First-principles data

| formula | symmetry | theory | work function φ [eV] |
|---|---|---|---|
| LiAuIn2(211) slab | Fm-3m | r2SCAN+rVV10 | 3.70 |
| Nb2N3(101) slab | Pnma | LDA | 5.43 |